{"compound": "C4HfTa5", "space_group": "#12", "method": "r²SCAN", "heat of formation [eV atom⁻¹]": -0.68}
{"compound": "O6PbTaY", "space_group": "#15", "method": "r²SCAN", "heat of formation [eV atom⁻¹]": -2.60}
{"compound": "Nb8AuIn", "space_group": "P4mm", "method": "r²SCAN", "heat of formation [eV atom⁻¹]": -0.06}
{"compound": "LaCo11Al2", "space_group": "I-42m", "method": "r²SCAN", "heat of formation [eV atom⁻¹]": -0.11}
{"compound": "SiTi2", "space_group": "#140", "method": "r²SCAN", "heat of formation [eV atom⁻¹]": -0.71}
{"compound": "Be2Ni2RuTh", "space_group": "#65", "method": "r²SCAN", "heat of formation [eV atom⁻¹]": -0.47}
{"compound": "Ni5Si2Zn", "space_group": "#65", "method": "r²SCAN", "heat of formation [eV atom⁻¹]": -0.39}
{"compound": "Ca2Hf3O8", "space_group": "#12", "method": "r²SCAN", "heat of formation [eV atom⁻¹]": -3.63}
{"compound": "ThCr2Si2-type Ir2Si2Y", "method": "r²SCAN", "heat of formation [eV atom⁻¹]": -1.18}
{"compound": "Mn4Co5Al", "space_group": "P4/mmm", "method": "r²SCAN", "heat of formation [eV atom⁻¹]": -0.19}
{"compound": "Na3CuTa2Sb2O12", "space_group": "P42/n", "method": "r²SCAN", "heat of formation [eV atom⁻¹]": -2.16}
{"compound": "IInMgO6", "space_group": "#150", "method": "r²SCAN+rVV10", "heat of formation [eV atom⁻¹]": -1.50}